copper [Fm-3m] (ε_biax = +1% in the (110) plane) was studied in DFT-LDA, where its density of states within about 0.2 eV of the Fermi energy equals 0.288 states/eV per atom, its average band velocity magnitude at E_F equals 11.17 10⁵ m/s, its Drude ħω_p (rms average over x, y and z) equals 9.266 eV, its ⟨ρλ⟩ (orientational average) equals 6.433 10⁻¹⁶ Ω m², its E_strained − E_unstrained equals 2.013 meV per atom and its half-trace of the in-plane stress tensor (compression negative) equals 3.091 GPa. In the lab, unstrained Cu (Fm-3m) shows a plasma energy of 9.3 eV (optical constants).
AlSnO3 [P-31m] was studied in GGA-PBEsol, where its average electron effective mass equals 0.31 m₀.